{"compound": "MgMo3S4", "space_group": "P-1", "method": "r2SCAN", "electron density of states mass [m_e]": 1.9, "effective density of conduction states at 300 K [per cm³]": 6.8e+19, "distance to the next conduction band [eV]": 0.25, "hole mass [m_e]": 1.9, "hole density of states mass [m_e]": 3.0, "effective density of valence states at 300 K [per cm³]": 1.3e+20}
{"compound": "Mn2CrV3(PO4)6", "space_group": "P1", "method": "r2SCAN+U", "electron density of states mass [m_e]": 20, "effective density of conduction states at 300 K [per cm³]": 2.2e+21, "distance to the next conduction band of its spin [eV]": 0.02, "hole density of states mass [m_e]": 14, "effective density of valence states at 300 K [per cm³]": 1.3e+21, "distance to the next valence band of its spin [eV]": 0.22}